Computed values

* In4SnSb2Se (I-42m, no. 121): DFT-HSE06 volume per atom 34.0 Å3/atom